First-principles data

Ta2NbWCo8 (P3m1) / HSEsol / N(E) within ~0.4 eV of EF: 0.543 states/eV per atom / spin polarization P close to the Fermi level: -9.29 % / largest local spin magnetic moment μ_spin: 2.165 μB
Zr6Bi2As (P31m), P_Bi center, 1 in 6 / HISS / N(E) within ~0.4 eV of EF: 0.552 states/eV per atom
β-TeO3, Ti_Te center, 1 in 8 / PBEsol / substitution energy E_sub: -2.82 eV
ZrSnSe2S2 (P-4) / r2SCAN / length of lattice vector a: 5.940 Å / c lattice constant: 10.65 Å
Sr2B4SnPbS12 (P-1) / PBEsol / average volume per atom: 22.6 Å^3/atom
(100) BaAu2InBi surface (I-4m2), 9.4 Å film / r2SCAN+D3(BJ)-ATM+SOC / work function Φ: 3.68 eV
(100) Ba2ThAg2Se5 surface (C2/m), 6.3 Å film / vdW-DF2 / valence band maximum below the vacuum level: 4.13 eV
Ti2NbPt3 (Imma), (001) surface, 17.7 Å film / r2SCAN / surface energy γ: 2.46 J/m2
LaCu4P3 (P4/mmm), V_Cu× center, 32-atom cell, from the pure elements / PBEsol / energy of formation: 0.82 eV
(010) GaAlSSe2 surface (Cc), 5.7 Å film / HSE12s+SOC / electron affinity: 3.94 eV
YIn2SnSe4 (P2/m) / PBEsol / N(E) within ~0.4 eV of EF: 0.332 states/eV per atom
PbSnO3 (R3c) / r2SCAN / incompressibility: 136 GPa